Simulation summary

Calculations on the (100) Cd3Zn2SeTe4 surface in #119 (4.4 Å film) with LDA yield an electron affinity of 3.77 eV.

Calculations on a neutral antimony-site vacancy (site 3 of 8) in InGa6AlSb8 in #1 (32-atom cell, from the pure elements) with HSE06 (remark: doubtful: it includes the strain energy of another functional's geometry) yield a formation energy of 3.21 eV.

Calculations on anti-CdI2-type Ti2O in P-3m1 with PBEsol+DMFT yield a largest lasting moment of a d shell in the paramagnet of 0.092 μB, a largest instantaneous moment of a d shell of 1.576 μB and a mass enhancement of the quasiparticles of 1.222.

Calculations on a bismuth-on-tin substitution in a sheet of HfSn2S6 (1 in 8) with HSE06 yield an electron affinity of 6.77 eV.